Calculated properties

* Tc3Sc2Ge (space group #194): DFT-r2SCAN volume 17 Å³/atom
* cubic Laves phase Co2Hf (210): DFT-r2SCAN work function 4.0 eV
* AlZn2AgTe4 (space group #111): r2SCAN+rVV10 formation energy -0.4 eV/atom
* RbCs6SiAs7S15 (space group #1): an optimally tuned hybrid (PBE-based, with a spin-orbit correction) computed excess of the least direct gap over the band gap, by the optimally tuned hybrid 0.05 eV
* GaY4CaS4 (310) (space group #87): DFT-r2SCAN adsorption energy of whole NH3 in r2SCAN -0.96 eV
* Ga2TaSbO8 (space group Pc), carriers: electrons: HSE06 with spin-orbit coupling where it matters, at 300 K density-of-states mass of the electrons in HSE06 0.43 mₑ
* CsCl-type GaIr (211): DFT-r2SCAN surface energy 1.4 J/m2
* WSi2N4 (0001) (space group #194), slab: large: DFT-r2SCAN adsorption energy of O by r2SCAN 3.42 eV
* LaZrO2N (space group Pnma): DFT-r2SCAN magnetic moment 0.0 μB/atom
* Zr4Sc3Ge6Te (space group #59): r2SCAN+rVV10 volume 20 Å³/atom
* RuScLiTe (space group #216): DFT-r2SCAN volume 18 Å³/atom
* magnesium aluminium oxide (space group #74): DFT-r2SCAN shear modulus 128 GPa, Young's modulus 317 GPa [experiment: MgAl2O4 (cubic, Fd-3m): shear modulus = 108.5 GPa; MgAl2O4 (spinel, Fd-3m): Young's modulus = 275 GPa (polycrystal, 293 K)]
* B19 IrW, hydrogen in an interstitial position: DFT-r2SCAN binding energy of one added H atom -0.26 eV, volume that one added H atom takes up 1.8 Å³, change of the cell's net moment with one H atom added 0.00 μB
* SnPbCo2W2Ta2 (space group #139): DFT-r2SCAN volume 18 Å³/atom
* CoCa2Si (space group #160): DFT-r2SCAN density 2.67 g/cm³, energy above competing phases 137 meV/atom, cohesive energy 3.66 eV/atom, states at Fermi level 0.75 per eV per atom
* In2V3Cl8 (space group R-3m): r2SCAN+rVV10 (remark: the magnetic order is undecided) magnetic moment 0.0 μB/atom
* Al2PtNa2 (space group #166): DFT-r2SCAN formation energy -0.4 eV/atom
* TlGaS2O8F2 (space group #14): DFT-HSE06 computed least direct gap 4.37 eV
* In3Ti8O17 (space group C2/m): DFT-r2SCAN density 4.56 g/cm³, energy above competing phases 78 meV/atom, cohesive energy 6.20 eV/atom, states at Fermi level 0.17 per eV per atom
* GdSBr (space group #59): r2SCAN+rVV10 largest atomic moment 6.96 μB, magnetisation 0.00 T, lead of parallel spins over the best other order -4 meV per magnetic atom
* ThSc2CsAsTe3 (space group #164): DFT-r2SCAN volume 31 Å³/atom
* Hf2GdRb3O4N2 (001) (space group #12): DFT-r2SCAN (remark: may be polar) surface energy 1.6 J/m2
* NbSbS4 (space group #35): r2SCAN+rVV10 computed band gap 0.5 eV
* V6RhAl (space group Pm-3): DFT-r2SCAN magnetic moment 0.0 μB/atom
* ordered Ga0.5Al1.5O3 (space group #33), chlorine in an interstitial position: the study of a defect (r2SCAN, against HSE06's band edges) defect's formation energy in mid-gap, under the growth that favours it 7.86 eV, mid-gap cost of interstitial Cl from its element 6.66 eV
* Pd10Ni8Ti4ScLu (space group #99): DFT-r2SCAN magnetic moment 0.0 μB/atom
* Fe2Nb2GeSi (121) (space group #26): DFT-r2SCAN surface energy 2.1 J/m2
* HfY2N3 (space group #166): DFT-r2SCAN shear modulus 146 GPa, Young's modulus 353 GPa
* rubidium ditungstate (space group #2): DFT-r2SCAN volume 18 Å³/atom
* NH4KC2O4·H2O (space group #2): r2SCAN+rVV10 bulk modulus 26 GPa
* BeBaO2 (010) (space group #69): DFT-r2SCAN surface energy 0.1 J/m2
* Cu2Si2O5 (space group #97): r2SCAN+U+rVV10 density 3.08 g/cm³, energy above competing phases 108 meV/atom